Calculated properties

Compound; Space group; Method; E_vac − E_VBM [eV]
Rb2HgH4(10-1) surface; P21/m; r2SCAN meta-GGA; 4.15